Computed values

formula	case	method	remark	binding energy (positive if bound) relative to interstitial F 8.6 Å into the In0.5Ga0.5As (Fermi level at the VBM of In0.5Ga0.5As) [eV]	binding energy (positive if bound) relative to interstitial F 8.6 Å into the In0.5Ga0.5As (Fermi level at mid-gap of In0.5Ga0.5As) [eV]
As dangling bond (backed by one Al, one Ga and one In) with added F near the interface of Al2O3 on As-terminated In0.5Ga0.5As(001)	0.8 Å inside In0.5Ga0.5As from interface 2, where its bottom As-terminated (001) surface meets Al2O3	r²SCAN	one site in one model; the defect moves or rebonds away from this site; the site was built around H, so may be tight; a lower structure may be missing; the passivant doesn't stay bonded at the defect; not checked against measurements	1.23	1.33